Computed values

LC-ωPBE-D3(BJ)/SMD//B3LYP-D4 predicts that the aqueous Si(OH)F2-OSiH3 + HF reaction (Si–O cleavage, SiO2 cluster model) (1 further explicit water, etchant at 1 mol/L, associative path) (remark: this method missed its lab check) has a Gibbs energy of activation at 25 °C taken as the largest increase from the reactants or any preceding minimum of 53.1 kJ mol⁻¹ and a log10 of the per-bond transition state theory rate in s⁻¹ at 25 °C in 1 M etchant of 3.5.
ωB97M-V/C-PCM//B3LYP-D4 gives the aqueous cleavage of the Si-N bond of Si(NHSiH3)2(NH2)-NH2 (a cluster model of silicon nitride) by HO2⁻ (keeping its O-O bond) (3 further explicit waters, etchant at 1 mol/L, associative path) (remark: this method missed its lab check; ωB97M-V's Si-N barriers are far below those from measured etch rates) a Gibbs energy of activation at 25 °C taken as the largest increase from the reactants or any preceding minimum of 42.3 kJ mol⁻¹ and a log10 of the per-bond transition state theory rate in s⁻¹ at 25 °C in 1 M etchant of 5.4.
LC-ωPBE-D3(BJ)/SMD//B3LYP-D4 gives the breaking of the Si-N bond in a cluster model of SiCN, SiF3-NHCH3, by HF with H3O⁺ participation in the aqueous phase (explicit solvation by 3 extra waters, 1 molar etchant in preassociated form, associative channel) (remark: this method missed its lab check; ωB97M-V's Si-N barriers are far below those from measured etch rates) a Gibbs energy of activation at 25 °C taken as the largest increase from the reactants or any preceding minimum of 79.3 kJ mol⁻¹ and a log10 of the Eyring rate constant per bond (s⁻¹) at 25 °C and 1 M preassociated etchant of -1.1.
PBE0-D3(BJ)/SMD//B3LYP-D4 predicts that the rupture of the Si–N bond of Si(NH2)(OH)2-NHSiH3 (a molecular model of silicon nitride) by the HF2⁻ anion together with the NH4⁺ cation in water (+3 explicit H2O, [etchant] = 1 mol/L, preassociated, alternative path 2 (not the lowest), associative) (remark: this method missed its lab check; ωB97M-V's Si-N barriers are far below those from measured etch rates) has a Gibbs energy of activation at 25 °C taken as the largest increase from the reactants or any preceding minimum of 47.0 kJ mol⁻¹.
ωB97M-V/C-PCM//B3LYP-D4 predicts that the aqueous SiF3-OSiH3 + H3PO4 reaction (Si–O cleavage, SiO2 cluster model) (1 M etchant, 4 more waters treated explicitly, associative channel) (remark: this method missed its lab check) has a Gibbs energy of activation at 25 °C taken as the largest increase from the reactants or any preceding minimum of 48.9 kJ mol⁻¹ and a log10 of the per-bond transition state theory rate in s⁻¹ at 25 °C in 1 M etchant of 4.2.
r²SCAN-D4/SMD//B3LYP-D4 gives the aqueous cleavage of the Zr-O bond of ZrF3-OSi(OH)3 (a cluster model of a silicate of Zr) by water (3 further explicit waters, in pure water, hydrolysis) (remark: this method missed its lab check; the metal has fewer neighbors than in many solids, so may react far more easily than its film; the metal may hold too few waters; ωB97M-V's barriers on metals are below measured ones; forms with a further bridge, which can be much lower, were left out) a Gibbs energy of activation at 25 °C taken as the largest increase from the reactants or any preceding minimum of 50.9 kJ mol⁻¹ and a common logarithm of the transition-state theory (TST) rate per bond per second in pure water at 25 °C of 3.9.
PBE0-D3(BJ)/SMD//B3LYP-D4 gives Si–O bond cleavage in SiF3-OGa(OH)2(H2O) (gallium silicate cluster model) by HF2⁻ in aqueous solution (1 M etchant, 3 more waters treated explicitly, associative channel) (remark: this method missed its lab check; the metal has fewer neighbors than in many solids, so may react far more easily than its film; the metal may hold too few waters; forms with a further bridge, which can be much lower, were left out) a Gibbs energy of activation at 25 °C taken as the largest increase from the reactants or any preceding minimum of 44.2 kJ mol⁻¹ and a log10 of the per-bond transition state theory rate in s⁻¹ at 25 °C in 1 M etchant of 5.1.
PBE0-D3(BJ)/SMD//B3LYP-D4 predicts that the aqueous oxidation of the Si-As bond of SiH2(OH)-AsH2 (a cluster model of arsenic-doped silicon) by H2SO5 (stepwise oxidation by 1 molar preassociated etchant with 3 added explicit waters) (remark: this method missed its lab check; B3LYP-D4 and ωB97M-V disagree, so the saddle may be misplaced) has a Gibbs energy of activation at 25 °C taken as the largest increase from the reactants or any preceding minimum of 63.3 kJ mol⁻¹ and a log10 of the Eyring rate constant per bond (s⁻¹) at 25 °C and 1 M preassociated etchant of 1.7.
LC-ωPBE-D3(BJ)/SMD//B3LYP-D4 gives the aqueous cleavage of the Hf-N bond of HfF3-NHHf(OH)3 (a cluster model of the oxidised surface of a nitride of Hf) by HCl (3 further explicit waters, etchant at 1 mol/L, its parts already together, a path on which the metal first binds the new group) (remark: this method missed its lab check; the metal has fewer neighbors than in many solids, so may react far more easily than its film; the metal may hold too few waters; ωB97M-V's barriers on metals are below measured ones; forms with a further bridge, which can be much lower, were left out) a Gibbs energy of activation at 25 °C taken as the largest increase from the reactants or any preceding minimum of 70.3 kJ mol⁻¹ and a log10 of the Eyring rate constant per bond (s⁻¹) at 25 °C and 1 M preassociated etchant of 0.5.
LC-ωPBE-D3(BJ)/SMD//B3LYP-D4 predicts that the wet-etch step in which OH⁻, with N(CH3)4⁺ present, breaks the Si-Si bond of SiH2-Si on an edge of a ten-atom silicon cluster terminated by H (cluster model of the (100) Si face), in aqueous solution (explicit solvation by 3 extra waters, 1 molar etchant in preassociated form, associative channel) (remark: this method missed its lab check) has a Gibbs energy of activation at 25 °C taken as the largest increase from the reactants or any preceding minimum of 56.7 kJ mol⁻¹ and a log10 of the Eyring rate constant per bond (s⁻¹) at 25 °C and 1 M preassociated etchant of 2.9.
ωB97M-V/SMD//B3LYP-D4 predicts that the wet-etch step in which aqueous OH⁻ breaks the Ge-O bond of the GeO cluster model Ge(OH)-OGeOH (3 additional explicit waters, etchant concentration 1 mol/L, associative mechanism, alternative to the lowest-energy path located) (remark: this method missed its lab check; rough, as a constrained structure stands in for a saddle) has a Gibbs energy of activation at 25 °C taken as the largest increase from the reactants or any preceding minimum of 78.8 kJ mol⁻¹.
ωB97M-V/C-PCM//B3LYP-D4 predicts that aqueous Si–Si bond cleavage in Si(SiH3)3-SiH3 (a cluster model of silicon) by H2O with the assistance of H3PO4 (3 additional explicit H₂O, etchant at 1 mol L⁻¹, alternative pathway (direct, no adduct) rather than the lowest found) (remark: this method missed its lab check) has a Gibbs energy of activation at 25 °C taken as the largest increase from the reactants or any preceding minimum of 194.0 kJ mol⁻¹.
r²SCAN-D4/SMD//B3LYP-D4 gives the aqueous cleavage of the Si-Ge bond of SiH2-Ge on an edge of a ten-atom cage cut from silicon and capped with H, as on a (100) face, with Si elsewhere (a cluster model of SiGe) by OH⁻ (3 extra explicit H2O, [etchant] = 1 M, direct route, no adduct) (remark: this method missed its lab check; ωB97M-V's barriers for Ge and SiGe are far above those from measured etch rates) a Gibbs energy of activation at 25 °C taken as the largest increase from the reactants or any preceding minimum of 47.9 kJ mol⁻¹ and a log10 of the per-bond transition state theory rate in s⁻¹ at 25 °C in 1 M etchant of 4.4.
PBE0-D3(BJ)/SMD//B3LYP-D4 predicts that the wet-etch step in which aqueous NH2O⁻ breaks the Ge-Si bond of the SiGe cluster model GeH2(OH)-SiH3 (3 additional explicit H₂O, etchant at 1 mol L⁻¹, alternative pathway (direct, no adduct) rather than the lowest found) (remark: this method missed its lab check; rough, as a constrained structure stands in for a saddle; ωB97M-V's barriers for Ge and SiGe are far above those from measured etch rates) has a Gibbs energy of activation at 25 °C taken as the largest increase from the reactants or any preceding minimum of 93.7 kJ mol⁻¹.
LC-ωPBE-D3(BJ)/SMD//B3LYP-D4 gives hydrolytic cleavage of the silicon–oxygen bond of the SiO2 model compound Si(OH)3-OSi(OH)3 by H3O⁺ in aqueous acid (1 M etchant, 6 more waters treated explicitly, associative channel) (remark: this method missed its lab check; a lower path may exist; probably too high, as the hydronium must stay beside the bond) a Gibbs energy of activation at 25 °C taken as the largest increase from the reactants or any preceding minimum of 77.9 kJ mol⁻¹ and a log10 of the per-bond transition state theory rate in s⁻¹ at 25 °C in 1 M etchant of -0.9.
ωB97M-V/C-PCM//B3LYP-D4 predicts that the aqueous cleavage of the Hf-N bond of Hf(OH)3-NH2 (a cluster model of the oxidised surface of a nitride of Hf) by HF with H3O⁺ (3 further explicit waters, etchant at 1 mol/L, its parts already together, a path on which the metal first binds the new group) (remark: this method missed its lab check; the metal has fewer neighbors than in many solids, so may react far more easily than its film; the metal may hold too few waters; ωB97M-V's barriers on metals are below measured ones) has a Gibbs energy of activation at 25 °C taken as the largest increase from the reactants or any preceding minimum of 43.8 kJ mol⁻¹ and a log10 of the Eyring rate constant per bond (s⁻¹) at 25 °C and 1 M preassociated etchant of 5.1.